tetragonal LuH2 (lutetium dihydride) [I4/mmm], substitutional Y impurity at the Lu site, -2% (001) epitaxial strain, dopant fraction 1/8 / PBEsol / substitution energy: -0.04 eV
hexagonal HfZr [P-6m2], substitutional Ta impurity at the Zr site, +2% (0001) epitaxial strain, dopant fraction 1/18 / SevenNet-0 (machine-learned potential) / substitution energy: 0.37 eV
scheelite-type calcium selenate, substitutional N impurity at the O site, 1-in-16 replacement / r2SCAN+D3(BJ) (remark: doubtful: it includes the strain energy of another functional's geometry) / substitution energy: 4.62 eV
Mg4Ag3Au [Im-3m], Cd substituting for Mg, 1 in 16 / r2SCAN / substitution energy: 0.39 eV
trigonal TaSnSe4 [P-3m1], substitutional Zr impurity at the Ta site, 1-in-4 replacement / rev-vdW-DF2 (remark: doubtful: it includes the strain energy of another functional's geometry) / substitution energy: -1.98 eV
hexagonal HfTiB4 [P6/mmm], substitutional Ag impurity at the Ti site, 1-in-4 replacement / PET-MAD-S 1.6 (machine-learned potential) / substitution energy: 6.27 eV
monoclinic Hf3Ti2N5 [C2/m], substitutional P impurity at the N site (site 1 of 3), 1-in-15 replacement / SevenNet-0 (machine-learned potential) / substitution energy: 2.62 eV
Pd (palladium), Cu substitutional, 1-in-27 replacement / PBEsol / substitution energy: -0.25 eV
fluorite-type CoSi2 [Fm-3m], Zn substituting for Co, 1 in 8 / r2SCAN (remark: doubtful) / substitution energy: 2.19 eV
triclinic Ga3AlAs2P2 [P1], substitutional Pb impurity at the Ga site (site 3 of 3), 1-in-12 replacement / PBEsol / substitution energy: 2.07 eV
hexagonal TaMoS4 [P-6m2], substitutional I impurity at the S site (next to 3 Ta), 1-in-16 replacement / SevenNet-0 (machine-learned potential) (remark: doubtful: it includes the strain energy of another functional's geometry) / substitution energy: 0.77 eV
W (tungsten), Ni substitutional, 1-in-32 replacement / PBEsol (remark: doubtful) / substitution energy: 1.14 eV
monteponite (cadmium oxide), substitutional Cl impurity at the O site, 1-in-16 replacement / PBE+D3 (remark: doubtful) / substitution energy: 1.51 eV
tetragonal TaRu2Al [P4/mmm], substitutional Ir impurity at the Ru site, 1-in-16 replacement / PBEsol / substitution energy: 0.05 eV
trigonal InB2N3 [P3m1], substitutional Ge impurity at the In site (site 2 of 2), 1-in-8 replacement / PBEsol / substitution energy: -1.99 eV
monoclinic Hf5VC2N4 [Cm], substitutional Ti impurity at the Hf site (site 3 of 5), 1-in-15 replacement / PET-OMat-S (machine-learned potential) / substitution energy: 0.23 eV
BN (boron nitride), substitutional C impurity at the N site in a sheet, 1-in-16 replacement / MACE-MPA-0 (machine-learned potential) / substitution energy: 4.32 eV
monoclinic PdTiMoS6 [Cm], substitutional Se impurity at the S site (site 1 of 6), 1-in-30 replacement / optB88-vdW (remark: doubtful: it includes the strain energy of another functional's geometry) / substitution energy: 0.45 eV
trigonal InGa5P6 [P3m1], substitutional Cd impurity at the Ga site (site 3 of 5), 1-in-15 replacement / PET-OMat-S (machine-learned potential) / substitution energy: 1.12 eV
tetragonal CuO (cupric oxide) [P4_2/mmc], substitutional In impurity at the Cu site, 1-in-16 replacement / PBE / substitution energy: -0.81 eV
monoclinic Ge2SiC3 [Cm], substitutional Sb impurity at the Ge site (3-fold site), 1-in-12 replacement / r2SCAN / substitution energy: 2.34 eV
hexagonal Cr3Ge2 [P-6m2], substitutional Ga impurity at the Ge site (3-fold site), 1-in-12 replacement / LDA (remark: doubtful: it includes the strain energy of another functional's geometry) / substitution energy: 0.03 eV
tetragonal CaN2 (calcium diazenide) [I4/mmm], substitutional C impurity at the N site, 1-in-16 replacement / PET-OMAD-S (machine-learned potential) / substitution energy: 0.44 eV
trigonal Ta2ZnS4 [P-3m1], substitutional Ni impurity at the Zn site, 1-in-4 replacement / vdW-DF (remark: doubtful: it includes the strain energy of another functional's geometry) / substitution energy: -0.17 eV